Calculated properties

formula	space group	method	elastic shear modulus [GPa]	E [GPa]
B2CCeNi2	I4/mmm	r2SCAN	67	179
Ge3NiY	Cmmm	r2SCAN	68.7	170